1. rhombohedral SrNiCu2 in R3m: LAK density of states within about 0.2 eV of the Fermi level 0.449 states/eV per atom, mean Fermi velocity 5.525 10⁵ m/s
2. trigonal KMgPCl6 in P312: HSE06+BSE binding energy of the lowest direct exciton 0.971 eV, energy of the lowest bright exciton 3.154 eV, refractive index at 589 nm with excitons 2.140